Calculations on the (11-20) surface of CSi3 (space group R3m) (8.3 Å film) with DFT (PBE) yield a density of states within about 0.2 eV of the Fermi level of 0.283 states/eV per atom.
With DFT (PBEsol), we obtain for the orthorhombic WMoGeSi3(010) surface (space group Amm2, #38) (slab thickness = 4.6 Å) a density of states within about 0.2 eV of the Fermi level of 0.674 states/eV per atom.
Calculations on the monoclinic GaAlSb2(010) surface (space group Cm, #8) (slab thickness = 8.2 Å) with DFT (PBEsol) yield a density of states within about 0.2 eV of the Fermi level of 0.333 states/eV per atom.
Calculations on gray antimony (Sb) with PBEsol+SOC (remark: doubtful) yield a density of states within about 0.2 eV of the Fermi level of 0.072 states/eV per atom.
Calculations on the (010) surface of WMn (space group Cmm2) (4.2 Å film) with DFT (PBEsol) yield a density of states within about 0.2 eV of the Fermi level of 1.302 states/eV per atom, a spin polarisation near the Fermi level of 4.64 % and a largest spin moment on one atom of 2.330 μB.
Calculations on hexagonal TiSe (space group P6_3/mmc, #194) with DFT (PBE) yield a density of states within about 0.2 eV of the Fermi level of 0.579 states/eV per atom and a mean Fermi velocity of 2.681 10⁵ m/s.
Calculations on cubic Te (space group Pm-3m, #221) with PBE+D3(BJ) yield a density of states within about 0.2 eV of the Fermi level of 0.531 states/eV per atom and a mean Fermi velocity of 16.04 10⁵ m/s.
With PBE+SOC, we obtain for the orthorhombic MgAg2(001) surface (space group Immm, #71) (slab thickness = 17.7 Å) a density of states within about 0.2 eV of the Fermi level of 0.300 states/eV per atom.
Calculations on the (110) surface of Ti2AuCu (space group P4mm) (4.5 Å film) with WC yield a density of states within about 0.2 eV of the Fermi level of 1.181 states/eV per atom.
Calculations on tetragonal Ag2InN2I (space group I-4m2, #119) with DFT (PBEsol) yield a density of states within about 0.2 eV of the Fermi level of 0.320 states/eV per atom.
Calculations on the monoclinic SrLaPd4As4(010) surface (space group C2/m, #12) (slab thickness = 8.6 Å) with DFT (PBEsol) yield a density of states within about 0.2 eV of the Fermi level of 0.453 states/eV per atom.
With DFT (PBE), we obtain for the cubic AuGe2(311) surface (space group Fm-3m, #225) (slab thickness = 9.3 Å) a density of states within about 0.2 eV of the Fermi level of 0.334 states/eV per atom.
With DFT-LDA, we obtain for the monoclinic TiMo2S4(010) surface (space group C2/m, #12) (slab thickness = 6.3 Å) a density of states within about 0.2 eV of the Fermi level of 0.840 states/eV per atom.
With DFT (PBE), we obtain for the (110) surface of Pd (space group Fm-3m) (9.6 Å film) a density of states within about 0.2 eV of the Fermi level of 2.247 states/eV per atom.
Calculations on the tetragonal TiNbO4(100) surface (space group I-4m2, #119) (slab thickness = 7.8 Å) with r2SCAN+rVV10 yield a density of states within about 0.2 eV of the Fermi level of 0.157 states/eV per atom.
With DFT (PBEsol), we obtain for the (010) surface of CoNiB2 (space group Amm2) (8.6 Å film) a density of states within about 0.2 eV of the Fermi level of 0.514 states/eV per atom.